Computed values

compound & case & theory & remark & result \\
\hline
amorphous HfO$_{2}$ surface with 6.7 nm⁻² OH, modified by OH→Br replacement at 0.8 nm⁻² & recoil ejection of Br from the surface, kick along the outward normal to the Br atom, which has 1 Br-Hf bond to the surface and is outermost, 1.19 nm² cell at 0 K & r²SCAN molecular dynamics & not checked against measurements; a learned potential made the glass & outward kinetic energy left to the Br once it has escaped (estimated after a recoil of 6.127 eV) 0.42 eV; outward kinetic energy left to the Br once it has escaped (estimated after a recoil of 7.672 eV) 1.95 eV \\
Rh growth on Rh(100) by thermal ALD with successive exposures to Rh(hexafluoroacetylacetonate)(CO)$_{2}$, O$_{3}$ and H$_{2}$ & doses: 10 Pa for 2 s then 100 Pa for 10 s then 100 Pa for 10 s, with 5 s purges, hfac: hexafluoroacetylacetonate & a mean-field microkinetic model on RPBE//rev-vdW-DF2 (worse than guessing on published processes) & this model missed its lab check; the model has no sink for the precursor's carbon, so any that stays limits growth; saturation is unsure, as dense layers rebuild the surface; etching; that may be false, as this functional puts deposition too far uphill; the outcome rests on a by-product's vapour pressure, which is very unsure; etching may be this functional's error & net Rh growth per cycle (400 °C) -1.0 atoms/nm² \\